Calculations on hexagonal Co2Al5 (space group P63/mmc) (+3% biaxial strain in the (0001) plane) with r2SCAN yield a computed band gap of 0.00 eV. With HSE06@PBE, we obtain for ZB gallium arsenide (+2% biaxial strain in the (110) plane) a computed band gap of 0.83 eV. Experimentally, unstrained GaAs (F-43m) has a band gap of 1.42 eV (298 K, direct). Calculations on cubic iron (Fe) (space group Fm-3m) with EAM (force field) yield a shear modulus (Hill average) of 12.36 GPa, a Young's modulus (Hill average) of 34.35 GPa, an elastic constant C11 of 68.82 GPa, an elastic constant C12 of 43.07 GPa, an elastic constant C44 of 12.03 GPa and a Poisson's ratio (Hill average) of 0.389. Experimentally, Fe (Im-3m) has a shear modulus of 82 GPa (polycrystal, electrolytic) and a Young's modulus of 211.4 GPa (293 K, soft iron). Experimentally, Fe (α, Im-3m) has a Poisson's ratio of 0.29 (298 K). With rVV10, we obtain for trigonal SnPtS4 (space group P-3m1) a shear modulus (Hill average) of 25.85 GPa, a Young's modulus (Hill average) of 65.02 GPa, an elastic constant C11 of 150.6 GPa, an elastic constant C12 of 44.26 GPa and an elastic constant C13 of 23.42 GPa.